{"compound": "GeTe6Y2Zr", "space_group": "P2", "method": "r2SCAN+rVV10", "computed band gap [eV]": 0.69}
{"compound": "AgNSZr", "space_group": "Pmn21", "method": "DFT (r2SCAN)", "computed band gap [eV]": 1.71}
{"compound": "N3TaZr", "space_group": "C2221", "method": "DFT (r2SCAN)", "computed band gap [eV]": 0.00}
{"compound": "Sc2Cr3Ge4", "space_group": "Pnma", "method": "DFT (r2SCAN)", "computed band gap [eV]": 0.00}